DFT results

According to PBE, ordered MnS₀.₅Se₀.₅ in P2₁/m, No. 11 has a mean distance from the Mn site to its first shell of neighbours of 2.817 Å.